Calculated properties

Task: estimate the HSE06 on r²SCAN geometries result for an In atom (with a share of the trapped electrons; neighbours O at 2.12, 2.28, 2.34, 2.38 and 2.43 Å; nearest metal Zn at 2.77 Å; 2.74 Å from the defect) at interstitial H (charge -1; as a hydroxyl; nearest metals Zn at 2.5 Å, In at 2.5 Å, Zn at 2.5 Å, Zn at 2.6 Å and In at 2.7 Å) in amorphous phase of In-Ga-Zn-O with 2:1:3 cation stoichiometry (remark: such values missed their lab check, which had only other elements; a learned potential made the glass; it may ionize in a larger cell; metals trap two of the electrons, and in HSE06 such forms are almost never as stable as charge +1).
Answer: ¹¹⁵In nuclear quadrupole coupling constant (C_Q) -358 MHz and quadrupole asymmetry parameter η 0.42

Task: estimate the HSE06 on r²SCAN geometries result for an In atom (neighbours O at 2.14, 2.18, 2.19, 2.41 and 2.43 Å; H at 1.78 Å; nearest metal Ga at 3.20 Å; 1.78 Å from the defect) at an O vacancy holding one H (charge -1; as H on metal; the missing O was bonded to 1 In, 1 Ga and 1 Zn; nearest metals Zn at 1.7 Å, In at 2.0 Å, Ga at 2.6 Å, Ga at 3.4 Å and Ga at 3.6 Å) in a-InGaZnO4 cooled at a rate of 3 × 10¹² K/s (remark: such values missed their lab check, which had only other elements; a learned potential made the glass; metals trap two of the electrons, and in HSE06 such forms are almost never as stable as charge +1).
Answer: ¹¹⁵In nuclear quadrupole coupling constant (C_Q) -371 MHz and quadrupole asymmetry parameter η 0.17